Calculated properties

r²SCAN run on Ru at the Ir(111)/TaN(0001) coincidence interface with Ta-terminated WC-type TaN, preferred site, area per solute 1.02 nm², surface cell ratio 16:13, relative rotation 13.9°, residual TaN strain 2.7% / 2.7% (remark: an idealized interface, with no sites tried inside the TaN) finished: smallest Ru-Ir spacing around the Ru solute = 2.65 angstrom, Bader charge of the Ru solute = 0.36 e, Hirshfeld magnetic moment of the ruthenium solute = 0.00 Bohr magnetons, V_Voronoi of the Ru solute = 13.9 Å³